Calculated properties

compound, system, theory, remark, potential energy V (zero for the slab at rest with the projectile far away) [eV]
Si(100)-2×1 fully covered by Br-Si-Si-Br dimers, "one impact of a neutral 75 eV Ar atom, incident along the normal, aimed at a point 0.1 Å from the highest atom, which is Br, on a line that passes 0.10 Å from Br 2.1 Å above the top and 0.70 Å from Si at the top, slab at 0 K, at the moment of the greatest force on the projectile", r2SCAN, "not checked against measurements; one trajectory, not a mean", 52.17